Computed values

Compound & Case & Functional & Remark & Average length of the stretching bonds [Å] \\
\hline
(101) surface of α-cristobalite SiO2 with 4.9 Q³ silanols/nm² & band of the Si-O stretch of OH bonded to Si (one mode per cell) at the reacting site after the step O-Hf(C5H5)(NMe2)(OH)* + H2O → O-Hf(C5H5)(OH)2* + HNMe2 (earlier: HfCp(NMe2)3 binds at O-H and loses NMe2 as HNMe2, then H2O replaces the grafted group's NMe2 with OH, releasing HNMe2), slab model with a cell area of 1.6 nm² & DFT (PBEsol) & the product may have lower forms & 1.626 \\